Simulation summary

With r2SCAN, we obtain for the Te–Sb complex (Te_Si–Sb_Si) in diamond cubic Si [Fd-3m] (total magnetization (μB): 0 for q = +1, 1 for q = 0) (remark: it has rearranged away from the named sites; depends on the cell's size; this method missed its lab check) a transition level above valence band (+1/0) of 0.71 eV and a transition level below conduction band (+1/0) of 0.07 eV.
Calculations on a Ga-on-P antisite (Ga_P) in zinc-blende GaP (total magnetization (μB): 2 for q = 0, 1 for q = -1) with HSE06 (remark: the spin is unsure) yield a transition level above valence band (0/-1) of 0.86 eV and a transition level below conduction band (0/-1) of 1.40 eV.
Calculations on Pd on Zr's site in monoclinic ZrO2 [P21/c] (net spin 1 μB at charge -1 and 0 μB at charge -2, in a metastable form at charge -1) with r2SCAN (remark: this method missed its lab check) yield a transition level above valence band (-1/-2) of 1.36 eV and a transition level below conduction band (-1/-2) of 2.79 eV.
Calculations on a Ru-on-Ga substitution (Ru_Ga) in Ga3AlP4 [P-43m] (chemically ordered alloy) with HSE06 (remark: less sure for a partly filled d or f shell) yield a transition level above valence band (+1/0) of 0.85 eV, a transition level below conduction band (+1/0) of 1.44 eV, a transition level above valence band (0/-1) of 1.47 eV and a transition level below conduction band (0/-1) of 0.82 eV.
Calculations on a Rh-on-Nb substitution (Rh_Nb) in ferroelectric LiNbO3 [R3c] with DD-RSH-CAM (remark: less sure for a partly filled d or f shell; a charge may not be stable) yield a transition level above valence band (+2/+1) of 1.82 eV and a transition level below conduction band (+2/+1) of 4.37 eV.
Calculations on a Cu-on-Sn substitution (Cu_Sn) in rutile SnO2 [P4_2/mnm] (total magnetization (μB): 2 for q = -1, 1 for q = -2) with HISS (remark: this method missed its lab check) yield a transition level above valence band (-1/-2) of 2.61 eV and a transition level below conduction band (-1/-2) of 1.44 eV.
Calculations on Ru substituting for Dy in Dy2O3 (dysprosia) [Ia-3] (on the 8a site with 6 O neighbours at a mean 2.28 Å) with r²SCAN with HSE06 band edges (remark: not converged with the cell's size; less sure for a partly filled d or f shell; a charge may not be stable; the carriers may be the host's own; the host's gap may be too narrow) yield a transition level above valence band (+3/+2) of 0.26 eV and a transition level below conduction band (+3/+2) of 5.19 eV.
With DD-r²SCAN, we obtain for the vacancy–F complex (V_Si–F_O) in zircon (ZrSiO4) (energetically preferred configuration in each charge state) (remark: not checked against measurements) a transition level above valence band (0/-3) of 3.33 eV, a pressure coefficient of the transition level's height above the valence band (0/-3) of 14 meV/GPa and a pressure coefficient of the transition level's depth below the conduction band (0/-3) of 13 meV/GPa.